First-principles data

orthorhombic MoTiN₂ (space group Pmm2) | OFR2 | average volume per atom 10 Å^3/atom
trigonal AlBiGeO₆ (space group P312) | r2SCAN+rVV10 | average volume per atom 10 Å^3/atom
monoclinic GaAgCl₄ (space group P2₁/c) | r2SCAN+rVV10 | self-trapped hole (STH) binding energy 0.71 eV | self-trapped hole level depth 1.53 eV | hole polaron hopping barrier 0.27 eV
Bi2(SeO4)3 (space group R-3) | r²SCAN | modulus of elasticity in shear 8 GPa | Young's modulus E 21 GPa
orthorhombic AlIn₃O₆ (space group Pna2₁) | the study of doping limits (r2SCAN, against HSE06's band edges) | p-type Fermi level limit above Ev 1.56 eV | E_CBM − E_pin for n-type doping -1.27 eV
cubic Zn₄SeS₃ (space group P4̄3m) | r²SCAN | ρ 4.46 g/cc | energy above the lowest-energy combination of other phases 8 meV per atom | cohesive energy 3.09 eV atom⁻¹
Pb15NiS32 (space group I4) | r2SCAN, harmonic | r2SCAN wavenumber of the lowest Γ-point optical phonon (negative when imaginary) 19 cm-1 | max. phonon frequency at q = 0 (r2SCAN, without NAC) 495 cm-1 | minimum r2SCAN phonon frequency at cell-doubling zone-boundary points (negative if imaginary) 21 cm-1 | phonon ω_min (r2SCAN, negative if imaginary, else 0) 0 cm-1 | phonon cutoff frequency from r2SCAN 495 cm-1 | average phonon frequency ⟨ω⟩ calculated with r2SCAN 162 cm-1
orthorhombic Zn₁₁Ni₈MgGe₄ (space group Imm2) | RPBE (remark: relaxed again to a volume 9% larger than its try's) | RPBE Ead(CO) -1.28 eV